- GeSi3 (R3m, rhombohedral), [0001] axis strained by +2.4%, remaining dimensions unchanged: GFN1-xTB (tight binding) calculated smallest direct gap 0.933 eV